Formula; System; Theory; Remark; Total ionisation cross section σ_ion for 12 eV electrons [Å²]; Total ionisation cross section σ_ion for 15 eV electrons [Å²]; Total ionisation cross section σ_ion for 20 eV electrons [Å²]; Total ionisation cross section σ_ion for 30 eV electrons [Å²]; Total ionisation cross section σ_ion for 50 eV electrons [Å²]; Total ionisation cross section σ_ion for 70 eV electrons [Å²]
gaseous RhOCl2; name: dichlorooxorhodium; binary-encounter-Bethe (BEB) theory on G0W0 levels//ωB97X-D3(BJ); not checked against measurements; 0.226; 1.66; 4.64; 8.71; 12.2; 13.0
gaseous ScOF; name: fluorooxoscandium; binary-encounter-Bethe (BEB) theory on G0W0 levels//ωB97X-D3(BJ); not checked against measurements; 0.416; 1.30; 2.78; 4.67; 6.45; 7.10
gaseous SbF2Cl; name: chlorodifluoroantimony; binary-encounter-Bethe (BEB) theory on G0W0 levels//ωB97X-D3(BJ); not checked against measurements; 0.0275; 0.730; 2.65; 5.63; 8.30; 9.07
gaseous Mn(O2CH)2; name: bis(formato)manganese; binary-encounter-Bethe (BEB) theory on G0W0 levels//ωB97X-D3(BJ); not checked against measurements; 0.0921; 1.08; 3.38; 7.37; 11.4; 12.8